DFT results

According to GW (G0W0 from PBE), CSi3O8 [Cmmm] has a calculated E<sub>gap</sub> of 4.15 eV.